r2SCAN+rVV10 gives the etch step (*O)3SiF + ClF3(g) → (*O)2SiF2 + *OClF2 (ClF3 breaking the Si-O back bond) on α-cristobalite SiO2(101) with a surface fluorine density of 4.9 nm⁻² (1.63 nm² slab model) (remark: charges from the smooth valence density) a Bader charge on the reacting Si in the TS of 3.28 e, a Bader charge on the reacting O in the TS of -1.44 e, a Bader charge on the reacting Cl in the TS of 1.26 e and a Bader charge on the reacting F in the TS of -0.72 e.

r2SCAN+rVV10 gives the reaction [C2H3O2]* + Hf(MeCp)2Me2 → Me* + [C2H3O2]Hf(MeCp)2Me (Hf(MeCp)2Me2 = dimethylbis(methylcyclopentadienyl)hafnium) at a full inhibitor layer of acetic acid (bound by AcOH + NH2* → C2H3O2* + NH3; 4.3 per nm²) on amorphous Si3N4 with 4.3 NH2 and 4.3 NH per 100 Å² of surface (slab cell with a surface area of 1.16 nm²) (remark: an unconfirmed saddle; one patch of a glass that a learned potential made; the slab has a lower form) a Bader charge on the reacting Si atom in the transition state of 3.04 e, a Bader charge on the reacting O atom in the transition state of -1.37 e, a Bader charge on the reacting Hf atom in the transition state of 2.17 e and a Bader charge on the reacting C atom in the transition state of -0.69 e.